Simulation summary

With r²SCAN, we obtain for an O atom (bonded to 3 In and 1 Zn; 3.20 Å from the defect) at an O vacancy (charge +2; the missing O was bonded to 1 In, 2 Ga and 1 Zn; nearest metals Ga at 2.1 Å, Ga at 2.3 Å, In at 2.7 Å, Ga at 3.0 Å and Zn at 3.0 Å) in amorphous mixed oxide of indium, gallium and zinc in the atomic proportions 2:1:1 (remark: such values missed their lab check; a learned potential made the glass; includes a lasting rearrangement of the glass) a C_Q(¹⁷O) of 4.77 MHz and an electric-field-gradient (EFG) asymmetry η of 0.20.